Relaxed structures from a DFT study of an ordered monolayer of the carboxylic acid C13H26O2 (R-COOH → RCOO* + H*, R = dodecyl, H* on a surface anion) on bare wurtzite ZnO(10-10)

They can include metastable forms, forms that only their symmetry keeps from distorting, and reference structures, such as a clean host or a free molecule. Many lattices were held, and may come from another functional. Learned potentials proposed many of the starting structures, and made any amorphous part.

A slab (39 C, 78 H, 38 O and 32 Zn atoms), relaxed in rev-vdW-DF2 with the first 32 atoms held:
187
Lattice="-9.677 5.1962 0 -3.2257 -5.1962 0 0 0 48" pbc="T T F"
O -4.84 -3.225 1
O -11.292 1.971 1
O -8.066 1.971 1
O -4.84 1.972 1
Zn -11.295 0.163 1.344
Zn -8.07 0.163 1.344
Zn -4.844 0.163 1.344
Zn -1.618 0.163 1.344
Zn -6.453 -2.618 1.815
Zn -3.227 -2.618 1.815
Zn -9.678 2.578 1.815
Zn -6.453 2.578 1.815
O -9.682 -0.655 1.964
O -6.457 -0.655 1.964
O -3.231 -0.655 1.964
O -9.682 4.541 1.964
O -6.449 -3.256 3.765
O -3.223 -3.256 3.765
O -9.674 1.941 3.765
O -6.449 1.941 3.765
Zn -9.678 -0.017 3.878
Zn -6.452 -0.017 3.878
Zn -3.227 -0.017 3.878
Zn -9.678 5.179 3.878
Zn -4.836 -2.64 4.675
Zn -11.287 2.556 4.675
Zn -8.061 2.556 4.675
Zn -4.836 2.556 4.675
O -11.29 -0.666 4.758
O -8.065 -0.666 4.758
O -4.839 -0.666 4.758
O -1.613 -0.666 4.758
O -4.83 -3.243 6.61
Zn -4.83 -0.05 6.645
Zn -8.07 -0.024 6.641
O -11.293 1.944 6.579
O -4.823 1.933 6.607
O -8.043 1.953 6.591
Zn -11.289 -0.038 6.656
Zn -1.612 -0.033 6.651
Zn -9.679 2.568 7.542
Zn -6.442 -2.674 7.606
Zn -3.205 -2.68 7.614
O -9.663 -0.669 7.592
O -6.456 -0.681 7.587
O -3.224 -0.675 7.614
Zn -6.437 2.551 7.587
O -9.684 4.558 7.614
Zn -6.445 -0.017 9.418
O -9.675 1.917 9.387
O -6.418 -3.27 9.53
O -3.175 -3.27 9.515
Zn -3.205 -0.06 9.479
Zn -9.765 -0.046 9.483
O -6.419 1.942 9.503
Zn -9.602 5.122 9.54
O -8.046 -0.692 10.406
O -4.854 -0.709 10.384
O -1.614 -0.743 10.43
Zn -8.097 2.597 10.411
Zn -4.806 -2.729 10.535
O -11.268 -0.698 10.463
Zn -11.225 2.427 10.532
Zn -4.831 2.47 10.537
H -8.043 -0.254 11.293
H -4.992 -0.326 11.347
H -1.67 -0.352 11.397
O -8.441 1.535 12.068
O -4.193 -2.928 12.364
O -10.657 1.975 12.378
O -4.604 2.311 12.45
O -5.366 0.189 12.688
O -1.75 0.183 12.783
C -9.506 1.62 12.787
C -4.365 -3.958 13.118
C -4.891 1.261 13.149
C -9.313 1.347 14.259
H -7.794 2.891 14.326
H -2.491 -2.169 14.383
H -8.619 0.496 14.37
H -2.927 -4.633 14.49
C -3.769 -3.912 14.511
H -6.495 -2.166 14.584
C -4.607 1.329 14.636
H -10.275 1.102 14.733
H -3.852 0.54 14.818
H -9.413 3.439 14.807
C -8.694 2.604 14.902
C -3.289 -2.564 15.036
H -4.115 -1.832 14.981
H -8.141 -1.768 15.073
H -4.515 -4.36 15.191
C -7.346 -2.53 15.186
H -5.519 0.986 15.159
H -10.109 -1.167 16.4
H -7.573 1.592 16.45
C -8.317 2.408 16.369
C -2.803 -2.704 16.481
H -1.412 -1.046 16.501
H -11.689 1.716 16.529
C -6.945 -2.652 16.657
H -5.578 -0.976 16.679
H -6.163 -3.431 16.753
H -9.203 2.075 16.943
H -8.507 4.486 16.94
H -3.043 -0.629 17.047
C -7.749 3.68 16.999
H -3.632 -3.087 17.109
C -2.266 -1.416 17.101
H -7.216 -0.58 17.223
H -4.582 2.175 17.248
C -6.428 -1.357 17.278
H -9.156 -0.03 18.482
H -6.538 2.714 18.51
C -7.315 3.502 18.453
C -1.826 -1.593 18.555
H -0.451 0.079 18.604
H -10.722 2.819 18.609
C -5.986 -1.532 18.731
H -5.202 -2.313 18.78
H -4.614 0.143 18.773
H -10.786 0.373 19.041
H -8.171 3.13 19.049
H -2.68 -1.977 19.149
C -10.004 -0.411 19.086
C -1.299 -0.313 19.201
H -2.084 0.467 19.161
H -6.836 -1.918 19.329
H -6.244 0.527 19.344
C -5.457 -0.251 19.375
C -9.551 -0.591 20.534
H -8.758 -1.364 20.575
C -0.85 -0.506 20.649
H -8.2 1.101 20.576
H -2.725 -4.011 20.708
H -9.734 3.916 20.687
H -4.201 -1.217 20.85
C -4.998 -0.448 20.82
H -3.651 1.247 20.884
H -10.393 -0.989 21.134
H -1.694 -0.909 21.243
C -9.035 0.695 21.18
H -9.833 1.463 21.152
C -3.561 -4.422 21.307
H -4.359 -3.653 21.284
H -5.837 -0.858 21.417
C -4.489 0.833 21.48
H -5.288 1.6 21.454
H -7.763 -0.26 22.645
C -8.569 0.499 22.622
C -3.098 -4.627 22.75
H -7.241 2.209 22.689
H -11.97 -0.191 22.77
H -11.449 2.28 22.824
H -3.222 -0.126 22.949
C -4.033 0.628 22.924
H -5.932 -2.86 23.027
H -9.401 0.078 23.22
H -0.706 0.145 23.343
C -8.071 1.782 23.287
H -8.878 2.541 23.272
C -2.601 -3.347 23.422
H -3.409 -2.589 23.41
H -4.868 0.196 23.51
C -6.777 -3.286 23.603
H -7.584 -2.527 23.564
H -6.788 0.82 24.733
C -7.596 1.574 24.727
H -6.271 3.306 24.816
H -10.993 0.884 24.864
C -11.803 1.636 24.86
H -10.484 3.372 24.951
C -6.347 -3.492 25.055
H -2.31 0.953 25.089
H -5.035 -1.753 25.179
H -8.422 1.142 25.323
C -7.104 2.862 25.387
H -7.909 3.613 25.439
H -2.951 -3.996 25.454
C -1.637 -2.273 25.524
H -2.444 -1.525 25.579
H -3.964 1.27 25.625
C -5.88 -2.201 25.728
H -6.692 -1.455 25.754
H -6.747 2.682 26.414
H -10.954 2.742 26.549
H -5.551 -2.376 26.764

A slab (39 C, 78 H, 38 O and 32 Zn atoms), relaxed in rev-vdW-DF2 with the first 32 atoms held:
187
Lattice="12.9026 0 0 0 5.1962 0 0 0 48" pbc="T T F"
O 1.611 1.972 1
O 4.837 1.972 1
O 8.062 1.972 1
O 11.288 1.972 1
Zn 1.607 0.163 1.344
Zn 4.833 0.163 1.344
Zn 8.059 0.163 1.344
Zn 11.284 0.163 1.344
Zn 3.224 2.578 1.815
Zn 6.45 2.578 1.815
Zn 9.675 2.578 1.815
Zn 12.901 2.578 1.815
O 3.22 4.541 1.964
O 6.446 4.541 1.964
O 9.671 4.541 1.964
O 12.897 4.541 1.964
O 0.003 1.941 3.765
O 3.228 1.941 3.765
O 6.454 1.941 3.765
O 9.68 1.941 3.765
Zn -0.001 5.179 3.878
Zn 3.225 5.179 3.878
Zn 6.45 5.179 3.878
Zn 9.676 5.179 3.878
Zn 1.616 2.556 4.675
Zn 4.841 2.556 4.675
Zn 8.067 2.556 4.675
Zn 11.293 2.556 4.675
O 1.612 4.53 4.758
O 4.838 4.53 4.758
O 8.064 4.53 4.758
O 11.289 4.53 4.758
O 1.632 1.948 6.586
O 4.839 1.954 6.614
O 8.076 1.951 6.614
O 11.271 1.951 6.599
Zn 1.619 5.166 6.641
Zn 4.831 5.17 6.631
Zn 8.099 5.162 6.646
Zn 11.261 5.161 6.651
O 0.003 4.535 7.538
Zn 3.212 2.534 7.606
Zn 6.464 2.538 7.589
Zn 9.687 2.544 7.647
Zn 0.002 2.55 7.564
O 3.241 4.529 7.618
O 6.448 4.528 7.57
O 9.667 4.538 7.645
O 0.054 1.941 9.424
Zn 6.511 5.178 9.391
Zn 12.781 5.173 9.409
O 3.216 1.937 9.519
O 6.457 1.947 9.52
O 9.691 1.923 9.549
Zn 3.204 5.171 9.46
Zn 9.781 5.134 9.576
O 1.566 4.476 10.316
O 8.062 4.448 10.381
O 4.881 4.542 10.43
O 11.335 4.487 10.45
Zn 4.836 2.477 10.504
Zn 11.368 2.578 10.479
Zn 8.103 2.439 10.582
Zn 1.6 2.472 10.63
H 1.503 4.92 11.208
H 7.792 4.818 11.308
H 4.986 4.876 11.351
O 0.917 1.16 12.053
O 11.647 1.761 12.294
O 2.784 3.236 12.336
O 4.727 2.095 12.437
O 7.011 0.113 12.505
O 8.031 2.133 12.513
C 12.637 1.01 12.553
H 12.701 4.136 12.935
C 3.714 2.686 12.989
C 7.44 1.145 13.095
H 10.353 4.699 13.489
C 12.488 5.052 13.517
C 11.146 4.915 14.228
H 0.411 5.129 14.248
H 1.534 2.232 14.515
C 3.64 2.704 14.496
H 2.589 0.815 14.607
C 7.298 1.238 14.605
H 10.88 0.681 14.703
H 5.389 0.247 14.758
H 6.944 2.255 14.847
H 11.365 2.84 14.781
H 3.487 3.751 14.812
H 4.587 2.349 14.928
H 6.774 4.37 14.916
H 8.321 1.17 15.024
C 2.46 1.85 14.979
C 6.394 0.167 15.213
C 11.207 3.812 15.286
H 9.074 3.533 15.552
H 12.093 3.977 15.932
C 9.967 3.732 16.176
H 0.228 1.267 16.532
C 2.318 1.839 16.497
H 1.36 5.102 16.573
C 6.287 0.248 16.738
H 9.797 4.718 16.652
H 10.181 1.669 16.798
H 2.142 2.871 16.86
H 4.291 4.626 16.904
C 1.188 0.928 16.97
H 5.977 1.269 17.039
H 3.27 1.513 16.96
H 5.575 3.416 16.972
H 7.286 0.089 17.188
C 10.087 2.668 17.268
C 5.299 4.431 17.32
H 7.968 2.535 17.703
H 11.031 2.828 17.827
C 8.92 2.658 18.255
C 1.062 0.855 18.489
H 0.186 4.078 18.524
H 11.902 0.194 18.558
H 9.073 0.579 18.823
H 8.858 3.645 18.752
C 5.218 4.424 18.848
H 2.038 0.556 18.921
H 0.852 1.865 18.893
H 4.411 2.422 18.973
H 3.185 3.692 19
C 12.887 5.078 18.959
H 4.968 0.245 19.211
C 9.037 1.568 19.32
H 6.215 4.186 19.266
C 4.19 3.427 19.385
H 6.928 1.505 19.807
H 10.003 1.676 19.851
C 7.897 1.581 20.338
H 11.973 2.966 20.52
C 12.81 4.959 20.479
H 10.763 4.255 20.58
H 12.599 0.758 20.917
H 7.885 2.559 20.857
C 4.141 3.337 20.911
H 0.901 4.664 20.872
H 8 4.683 20.854
H 3.311 1.341 20.963
C 11.76 3.959 20.962
H 2.101 2.622 21.071
H 5.143 3.06 21.292
H 3.918 4.336 21.334
C 7.997 0.464 21.375
C 3.11 2.329 21.423
H 5.893 0.441 21.886
H 8.971 0.533 21.897
C 6.87 0.481 22.407
H 10.882 1.838 22.541
C 11.708 3.834 22.484
H 9.668 3.121 22.597
C 3.098 2.181 22.944
H 12.708 3.543 22.861
H 6.898 3.572 22.876
H 11.5 4.828 22.926
H 2.238 0.194 22.953
H 6.886 1.445 22.951
C 10.667 2.833 22.979
H 1.053 1.49 23.134
H 4.106 1.881 23.29
C 2.067 1.171 23.448
H 2.899 3.166 23.409
C 6.95 4.534 23.417
H 7.939 4.553 23.91
H 4.851 4.542 24.004
C 10.612 2.71 24.502
C 5.848 4.591 24.472
H 9.724 0.722 24.568
H 8.54 2.044 24.647
H 11.604 2.397 24.878
H 10.425 3.707 24.942
H 5.9 0.336 25.046
C 2.092 0.976 24.965
C 9.543 1.729 24.979
H 1.17 4.194 24.981
H 0.02 0.331 25.208
H 5.921 3.757 25.189
H 3.097 0.631 25.269
H 1.944 1.953 25.461
C 1.037 5.181 25.455
H 9.522 1.644 26.077
H 1.089 5.038 26.546

A slab (39 C, 78 H, 38 O and 32 Zn atoms), relaxed in rev-vdW-DF2 with the first 32 atoms held:
187
Lattice="-6.4513 5.1962 0 -6.4513 -5.1962 0 0 0 48" pbc="T T F"
O -8.066 -3.225 1
O -4.84 -3.225 1
O -8.066 1.972 1
O -4.84 1.971 1
Zn -11.295 0.163 1.344
Zn -8.07 0.163 1.344
Zn -4.844 0.163 1.344
Zn -1.618 0.163 1.344
Zn -6.453 -2.618 1.815
Zn -9.678 2.578 1.815
Zn -6.453 2.578 1.815
Zn -3.227 2.578 1.815
O -9.682 -0.655 1.964
O -6.457 -0.655 1.964
O -3.231 -0.655 1.964
O -6.457 4.541 1.964
O -6.449 -3.255 3.765
O -9.674 1.941 3.765
O -6.449 1.941 3.765
O -3.223 1.941 3.765
Zn -9.678 -0.017 3.878
Zn -6.452 -0.017 3.878
Zn -3.227 -0.017 3.878
Zn -6.452 5.179 3.878
Zn -8.061 -2.64 4.675
Zn -4.836 -2.64 4.675
Zn -8.061 2.556 4.675
Zn -4.836 2.556 4.675
O -11.29 -0.666 4.758
O -8.065 -0.666 4.758
O -4.839 -0.666 4.758
O -1.613 -0.666 4.758
O -8.033 -3.245 6.594
O -4.836 -3.237 6.622
Zn -11.299 -0.021 6.634
Zn -8.057 -0.03 6.644
Zn -1.618 -0.03 6.638
O -8.068 1.949 6.606
O -4.855 1.934 6.586
Zn -4.838 -0.055 6.658
Zn -3.226 2.549 7.521
Zn -6.444 -2.634 7.625
O -9.684 -0.653 7.582
O -3.208 -0.678 7.592
O -6.463 -0.65 7.617
Zn -9.668 2.535 7.627
Zn -6.454 2.514 7.608
O -6.457 4.514 7.581
Zn -9.683 -0.012 9.438
O -3.22 1.903 9.374
Zn -6.454 5.173 9.412
O -6.442 -3.26 9.542
Zn -6.383 -0.064 9.53
Zn -3.307 -0.077 9.479
O -6.463 1.936 9.521
O -9.656 1.949 9.553
O -11.293 -0.752 10.322
O -8.088 -0.745 10.378
O -1.594 -0.703 10.444
Zn -4.801 2.436 10.45
Zn -8.116 -2.731 10.452
O -4.83 -0.66 10.451
Zn -4.845 -2.579 10.592
Zn -8.064 2.45 10.601
H -11.498 -0.36 11.261
H -1.559 -0.265 11.33
H -8.158 -0.376 11.354
O -2.083 1.521 12.153
O -4.296 2.031 12.303
O -4.567 -3.006 12.49
O -12.087 0.196 12.498
O -7.604 2.207 12.481
O -8.252 0.052 12.74
C -3.242 1.444 12.709
C -11.462 1.131 13.075
C -7.728 1.119 13.164
H -3.849 -0.385 13.519
C -3.393 0.549 13.913
H -1.392 -0.288 14.067
H -9.997 -0.768 14.361
H -6.085 -0.7 14.536
C -11.207 1.01 14.561
H -4.161 1.004 14.562
C -7.211 1.147 14.594
H -6.342 1.826 14.622
C -2.132 0.221 14.709
H -10.418 1.727 14.843
H -5.238 4.11 14.751
H -7.761 -0.893 15.037
C -10.842 -0.416 14.98
H -5.678 -3.864 15.081
H -1.657 1.159 15.055
C -6.879 -0.24 15.153
H -7.996 1.63 15.21
H -2.968 -1.584 15.536
C -2.49 -0.657 15.909
H -6.98 3.672 16.211
H -9.267 -2.284 16.318
C -10.479 -0.492 16.458
H -3.262 -0.147 16.52
H -5.244 -2.01 16.576
C -6.45 -0.216 16.622
H -9.632 0.194 16.665
C -1.316 -1.03 16.811
H -5.582 0.46 16.751
H -4.506 2.616 16.751
C -10.105 -1.894 16.93
H -6.94 -2.293 16.989
H -11.323 -0.119 17.07
C -6.09 -1.604 17.162
H -0.854 -0.11 17.221
H -7.265 0.217 17.236
H -8.676 2.345 17.537
C -8.191 3.25 17.958
H -6.263 2.322 18.276
C -9.727 -1.925 18.408
H -2.078 1.467 18.353
H -4.502 -3.407 18.59
C -5.724 -1.62 18.647
H -2.522 -1.442 18.559
H -8.871 -1.242 18.577
H -4.872 -0.933 18.821
H -3.778 1.199 18.764
C -2.923 1.884 18.935
C -7.048 2.82 18.875
H -6.202 -3.707 18.978
H -10.564 -1.514 19.004
C -5.359 -3.013 19.169
H -6.568 -1.215 19.24
H -6.571 3.717 19.317
H -7.987 0.99 19.545
C -7.503 1.882 19.993
H -5.585 0.933 20.314
H -1.383 0.08 20.416
C -2.57 1.891 20.421
H -8.165 -2.622 20.589
H -10.245 0.369 20.621
H -8.288 2.381 20.594
C -5.014 -3.038 20.659
H -4.166 -2.35 20.848
H -3.089 -0.171 20.811
C -6.372 1.429 20.915
H -11.95 0.073 20.991
C -2.232 0.512 20.981
H -3.416 2.319 20.993
H -5.867 -2.633 21.24
C -11.109 0.767 21.188
H -5.891 2.317 21.371
H -7.319 -0.406 21.558
C -6.839 0.482 22.019
H -4.929 -0.479 22.359
C -1.896 0.538 22.47
H -7.185 3.908 22.492
H -7.486 -3.981 22.637
H -7.63 0.978 22.614
H -9.554 -1.028 22.679
C -10.783 0.755 22.682
H -2.442 -1.511 22.89
H -9.94 1.448 22.874
C -5.719 0.022 22.951
H -2.744 0.981 23.026
H -4.811 3.867 23.027
C -1.577 -0.838 23.052
H -5.192 -4.034 23.248
C -10.428 -0.628 23.229
H -5.237 0.908 23.41
H -6.669 -1.809 23.587
C -6.203 -0.92 24.053
H -4.282 -1.872 24.457
C -1.233 -0.803 24.541
H -7.006 -0.422 24.628
H -6.567 2.52 24.572
C -10.123 -0.627 24.728
H -0.358 -0.143 24.693
H -8.867 -2.41 24.758
H -9.295 0.08 24.926
C -5.09 -1.359 25.004
H -8.277 2.353 25.031
H -2.067 -0.336 25.095
H -4.13 2.47 25.111
C -7.393 3.008 25.116
C -9.758 -2.009 25.268
H -10.997 -0.23 25.278
H -4.645 -0.49 25.518
H -5.463 -2.051 25.776
H -7.113 3.056 26.18
H -9.543 -1.98 26.348

A slab (26 C, 52 H, 28 O and 24 Zn atoms), relaxed in rev-vdW-DF2 with the first 24 atoms held:
130
Lattice="9.677 0 0 0 5.1962 0 0 0 48" pbc="T T F"
O 1.611 1.972 1
O 4.837 1.972 1
O 8.062 1.972 1
Zn 1.607 0.163 1.344
Zn 4.833 0.163 1.344
Zn 8.059 0.163 1.344
Zn 3.224 2.578 1.815
Zn 6.45 2.578 1.815
Zn 9.676 2.578 1.815
O 3.22 4.541 1.964
O 6.446 4.541 1.964
O 9.671 4.541 1.964
O 0.003 1.941 3.765
O 3.228 1.941 3.765
O 6.454 1.941 3.765
Zn -0.001 5.179 3.878
Zn 3.225 5.179 3.878
Zn 6.45 5.179 3.878
Zn 1.616 2.556 4.675
Zn 4.841 2.556 4.675
Zn 8.067 2.556 4.675
O 1.612 4.53 4.758
O 4.838 4.53 4.758
O 8.064 4.53 4.758
O 8.058 1.942 6.583
O 1.605 1.952 6.595
O 4.862 1.956 6.61
Zn 1.611 5.163 6.646
Zn 4.853 5.168 6.649
Zn 8.063 5.16 6.64
Zn 6.482 2.524 7.616
Zn 9.66 2.541 7.595
Zn 3.224 2.562 7.559
O 6.46 4.522 7.63
O 9.665 4.532 7.581
O 3.241 4.551 7.586
O 6.517 1.925 9.53
O 9.604 1.932 9.466
O 3.209 1.969 9.457
Zn 0.079 5.159 9.46
Zn 3.104 5.19 9.466
Zn 6.511 5.157 9.473
Zn 4.83 2.511 10.411
Zn 1.559 2.622 10.416
O 1.603 4.535 10.422
O 4.83 4.514 10.397
O 8.089 4.423 10.482
Zn 8.092 2.402 10.739
H 8.256 4.9 11.341
H 4.785 4.967 11.279
O 4.814 1.455 12.094
O 8.989 1.089 12.171
O 1.393 1.963 12.283
O 6.704 2.609 12.463
C 0.518 1.106 12.625
C 5.889 1.688 12.777
H 1.638 4.59 13.052
H 4.725 4.404 13.491
C 0.965 0.06 13.627
H 7.044 0.177 13.65
H 8.989 3.85 13.589
C 6.158 0.771 13.942
C 9.562 4.441 14.327
C 5.016 5.041 14.346
H 1.61 0.578 14.359
H 4.119 0.436 14.602
H 6.495 1.389 14.792
H 8.838 5.118 14.813
H 1.21 2.831 14.918
H 3.972 2.581 15.148
H 6.307 3.559 15.225
H 8.519 2.08 15.303
C 0.462 3.497 15.386
C 5.419 4.151 15.517
C 4.309 3.217 15.99
C 9.053 2.669 16.073
H 1.011 4.087 16.147
H 3.425 3.813 16.284
H 5.744 4.781 16.367
H 8.298 3.35 16.51
H 0.644 1.043 16.741
H 3.276 0.778 16.897
H 5.622 1.737 16.867
H 7.92 0.33 17.052
C 9.565 1.731 17.166
C 4.747 2.345 17.165
C 3.654 1.43 17.709
C 8.449 0.92 17.827
H 0.42 2.319 17.94
H 2.789 2.04 18.03
H 5.108 2.997 17.984
H 7.693 1.611 18.248
H 0.025 4.488 18.511
H 4.994 5.155 18.552
H 2.654 4.199 18.66
H 7.306 3.763 18.803
C 4.131 0.571 18.877
C 8.94 5.176 18.927
C 3.051 4.857 19.458
C 7.822 4.363 19.579
H 9.463 0.57 19.705
H 4.519 1.229 19.679
H 2.194 0.274 19.794
H 7.057 5.049 19.989
H 9.093 2.759 20.28
H 4.411 3.393 20.281
H 2.084 2.427 20.45
H 6.713 1.991 20.588
C 3.555 4.006 20.622
C 8.321 3.438 20.689
C 2.491 3.097 21.233
C 7.22 2.612 21.353
H 3.957 4.671 21.411
H 8.834 4.041 21.463
H 1.636 3.708 21.579
H 6.444 3.286 21.759
H 3.869 1.648 22.042
H 8.522 1.042 22.061
H 1.512 0.691 22.268
H 6.112 0.266 22.404
C 3.02 2.26 22.396
C 7.744 1.711 22.471
C 1.957 1.361 23.023
C 6.65 0.883 23.143
H 8.253 2.336 23.229
H 3.437 2.936 23.167
H 1.137 1.958 23.454
H 5.906 1.531 23.635
H 2.373 0.732 23.826
H 7.063 0.205 23.907

A slab (26 C, 52 H, 28 O and 24 Zn atoms), relaxed in rev-vdW-DF2 with the first 24 atoms held:
130
Lattice="9.677 0 0 0 5.1962 0 0 0 48" pbc="T T F"
O 1.611 1.972 1
O 4.837 1.972 1
O 8.062 1.972 1
Zn 1.607 0.163 1.344
Zn 4.833 0.163 1.344
Zn 8.059 0.163 1.344
Zn 3.224 2.578 1.815
Zn 6.45 2.578 1.815
Zn 9.676 2.578 1.815
O 3.22 4.541 1.964
O 6.446 4.541 1.964
O 9.671 4.541 1.964
O 0.003 1.941 3.765
O 3.228 1.941 3.765
O 6.454 1.941 3.765
Zn -0.001 5.179 3.878
Zn 3.225 5.179 3.878
Zn 6.45 5.179 3.878
Zn 1.616 2.556 4.675
Zn 4.841 2.556 4.675
Zn 8.067 2.556 4.675
O 1.612 4.53 4.758
O 4.838 4.53 4.758
O 8.064 4.53 4.758
O 4.829 1.948 6.594
O 8.094 1.941 6.583
O 1.606 1.952 6.612
Zn 8.082 5.159 6.641
Zn 1.618 5.163 6.651
Zn 4.83 5.159 6.65
Zn 6.468 2.539 7.551
Zn 9.67 2.52 7.625
Zn 3.226 2.555 7.599
O 0.007 4.519 7.629
O 3.214 4.547 7.62
O 6.468 4.527 7.557
O 6.516 1.92 9.413
Zn 6.385 5.148 9.435
O 9.652 1.917 9.543
O 3.229 1.962 9.507
Zn 9.676 5.145 9.474
Zn 3.345 5.178 9.512
Zn 4.909 2.613 10.387
O 8.064 4.415 10.431
O 4.877 4.527 10.424
Zn 1.625 2.488 10.53
O 1.641 4.498 10.452
Zn 8.045 2.417 10.64
H 7.948 4.89 11.3
H 1.631 4.954 11.337
O 7.351 1.15 12.088
O 1.573 1.391 12.201
O 5.257 1.98 12.254
O 9.578 2.838 12.547
C 6.148 1.136 12.568
C 0.565 1.83 12.908
H 5.534 4.362 12.888
C 5.794 0.027 13.534
H 9.534 0.039 13.737
H 3.792 0.763 13.819
C 0.219 1.008 14.133
H 6.695 4.937 14.105
C 4.619 0.385 14.445
H 8.088 2.125 14.448
H 1.161 0.773 14.663
H 4.254 4.665 14.943
H 5.558 2.254 15
C 8.865 1.641 15.063
C 5.005 1.43 15.493
H 3.169 2.566 15.531
H 0.331 3.438 15.489
H 8.362 0.844 15.64
C 9.442 2.662 16.042
H 5.715 0.979 16.215
C 3.822 2.031 16.249
H 7.656 3.866 16.203
H 3.201 1.224 16.686
H 0.497 2.164 16.709
C 8.346 3.32 16.879
H 4.968 3.736 16.929
H 2.538 4.291 17.288
H 7.729 2.532 17.354
C 4.266 2.991 17.353
H 9.522 5.032 17.505
H 7.105 0.344 17.988
C 3.118 3.724 18.044
C 8.856 4.272 17.959
H 4.851 2.43 18.109
H 2.412 2.989 18.476
H 4.327 0.195 18.707
H 9.486 3.711 18.677
C 7.724 4.971 18.711
H 1.92 0.845 19.063
H 7.047 4.211 19.147
C 3.599 4.676 19.138
H 8.915 1.454 19.384
C 2.473 0.255 19.82
C 8.205 0.718 19.812
H 6.505 2.051 19.761
H 4.16 4.1 19.9
H 1.736 4.74 20.241
C 7.066 1.459 20.51
H 3.72 1.883 20.509
H 8.785 0.142 20.56
H 6.342 0.725 20.915
C 2.972 1.182 20.927
H 1.325 2.585 20.863
H 8.282 3.096 21.235
H 5.885 3.773 21.543
C 1.861 1.973 21.615
C 7.536 2.38 21.634
H 3.513 0.582 21.685
H 1.107 1.273 22.024
C 6.398 3.149 22.302
H 3.127 3.572 22.323
H 8.072 1.782 22.397
H 5.637 2.436 22.669
C 2.373 2.877 22.736
H 0.706 4.283 22.695
H 7.624 4.745 23.091
H 5.198 0.252 23.379
C 1.262 3.668 23.424
H 2.907 2.259 23.482
C 6.858 4.036 23.458
H 0.534 2.995 23.906
C 5.712 4.806 24.113
H 7.365 3.408 24.214
H 1.661 4.345 24.196
H 4.959 4.117 24.531
H 6.069 0.255 24.931

A slab (26 C, 52 H, 28 O and 24 Zn atoms), relaxed in rev-vdW-DF2 with the first 24 atoms held:
130
Lattice="-6.4513 5.1962 0 -3.2257 -5.1962 0 0 0 48" pbc="T T F"
O -4.84 -3.225 1
O -8.066 1.972 1
O -4.84 1.972 1
Zn -8.07 0.163 1.344
Zn -4.844 0.163 1.344
Zn -1.618 0.163 1.344
Zn -3.227 -2.618 1.815
Zn -6.453 2.578 1.815
Zn -3.227 2.578 1.815
O -6.457 -0.655 1.964
O -3.231 -0.655 1.964
O -6.457 4.541 1.964
O -3.223 -3.256 3.765
O -6.449 1.941 3.765
O -3.223 1.941 3.765
Zn -6.452 -0.017 3.878
Zn -3.227 -0.017 3.878
Zn -6.452 5.179 3.878
Zn -4.836 -2.64 4.675
Zn -8.061 2.556 4.675
Zn -4.836 2.556 4.675
O -8.065 -0.666 4.758
O -4.839 -0.666 4.758
O -1.613 -0.666 4.758
O -4.825 -3.251 6.588
Zn -8.067 -0.029 6.646
Zn -4.831 -0.036 6.649
Zn -1.625 -0.033 6.644
O -4.843 1.949 6.589
O -8.082 1.953 6.611
Zn -3.243 -2.653 7.624
O -6.457 -0.65 7.593
O -3.218 -0.671 7.606
Zn -6.456 2.536 7.579
Zn -3.216 2.552 7.561
O -6.46 4.533 7.603
Zn -0.017 0.012 9.433
O -3.2 1.898 9.412
O -3.265 -3.237 9.547
Zn -6.335 -0.051 9.485
Zn -3.323 -0.077 9.5
O -6.442 1.953 9.487
O -8.07 -0.702 10.348
O -1.591 -0.715 10.45
Zn -4.793 2.481 10.406
O -4.842 -0.701 10.486
Zn -8.066 2.476 10.535
Zn -4.905 -2.613 10.592
H -7.993 -0.242 11.237
H -1.713 -0.277 11.33
O -7.851 1.218 12.087
O -2.269 1.367 12.14
O -4.37 2.202 12.305
O -2.898 -2.462 12.736
C -3.424 1.448 12.708
C -2.303 -3.545 12.932
H -4.135 -0.356 13.482
H -6.374 5.068 13.683
C -3.703 0.571 13.908
C -9.049 0.738 14.102
H -2.75 0.278 14.375
H -5.577 1.531 14.39
H -8.09 0.329 14.471
H -4.283 -3.308 14.755
C -4.666 1.203 14.921
H -6.911 -2.059 14.957
C -3.399 -3.788 15.207
H -2.177 -2.005 15.266
H -4.976 0.426 15.643
C -4.046 2.379 15.682
H -3.769 -4.557 15.909
C -2.602 -2.738 15.979
H -5.868 3.468 16.132
H -3.15 2.024 16.226
H -4.341 -1.566 16.476
H -8.194 1.981 16.489
C -4.999 3.048 16.677
H -7.123 -0.288 16.82
C -3.471 -2.008 16.999
H -2.32 -0.181 17.06
H -5.412 2.28 17.361
C -7.549 -1.051 17.504
H -3.892 -2.744 17.712
C -2.74 -0.917 17.773
H -6.686 -1.487 18.044
H -9.325 0.101 17.977
H -4.496 0.258 18.23
H -1.872 -1.355 18.305
C -8.473 -0.362 18.511
H -7.303 1.451 18.68
C -3.642 -0.196 18.771
H -2.475 1.622 18.885
H -5.691 4.072 19.182
C -7.763 0.7 19.353
H -4.083 -0.938 19.465
C -2.922 0.882 19.578
H -3.065 -3.306 19.802
H -6.922 0.231 19.901
H -4.671 2.078 20.014
H -2.073 0.426 20.124
C -8.679 1.416 20.348
H -7.486 3.214 20.509
C -3.837 1.602 20.566
H -5.866 -1.801 20.732
H -9.143 0.669 21.022
H -4.305 0.856 21.238
C -7.956 2.472 21.186
C -6.34 -2.542 21.406
H -3.241 -1.502 21.624
H -7.123 1.997 21.738
H -4.859 3.86 21.837
H -5.51 -3.022 21.96
C -2.415 -1.992 22.174
H -1.198 -0.216 22.337
C -7.254 -1.814 22.391
H -6.046 -0.032 22.54
H -2.896 -2.729 22.848
C -1.675 -0.949 23.015
H -4.501 2.644 23.07
C -6.522 -0.761 23.223
H -3.417 0.28 23.485
H -7.3 3.754 23.56
H -8.249 0.492 23.675
H -5.695 -1.246 23.772
C -2.581 -0.217 24.005
C -7.433 -0.025 24.205
H -2.029 0.553 24.567
H -3.015 -0.918 24.736
H -6.878 0.73 24.786
H -7.893 -0.727 24.919
